Simulation summary

bare C54-TiSi2(001), reaction HfCl4 → HfCl3* + Cl* at a full inhibitor layer of bis(dimethylamino)dimethylsilane (bound by SiMe2(NMe2)2 → SiC4H12N* + C2H6N*; 1.3 per nm²), less one molecule per cell,, 1.57 nm² cell / rev-vdW-DF2//r2SCAN+rVV10 (remark: not checked against measurements; its electronic state is in doubt; the slab has a lower form) / reaction energy (from the separated reactants to the adsorbed products) -3.44 eV
gas-phase reaction P(tBu)3 → P(tBu)2 + tBu / CCSD(T)//PBE0-D3(BJ) / bond dissociation enthalpy at 298 K 231.1 kJ/mol